Calculated properties

Formula, Space group, System, measured, Theory, Result
Ca2TiIrO6, P2_1/c, -, -, r2SCAN, net moment 0.00 μB per atom
Cs3Au3Bi2, R-3m, -, -, r2SCAN+rVV10, bulk modulus 19 GPa
SrY2Se4, Pnma, -, "density 5 g/cm³ (CaFe2O4 type, X-ray density)", HSE06, theoretical least direct gap 2.26 eV; theoretical band gap with spin-orbit coupling 2.18 eV; density 4.96 g/cm³; energy above competing phases -20 meV/atom
Nb2PdTe6, C2/m, (001) facet, -, r2SCAN+rVV10, work function 5.10 eV
Sc2BiSe, P63/mmc, (10-10) surface, -, r2SCAN, work function 3.94 eV
Hf7VO16, P1, -, -, r2SCAN0, theoretical band gap 4.62 eV
BaPtSi2, Pmmn, -, -, revTPSS, energy of formation -0.77 eV per atom
Na3Mn2SbO6, C2/m, -, -, HSE06, theoretical least direct gap 2.69 eV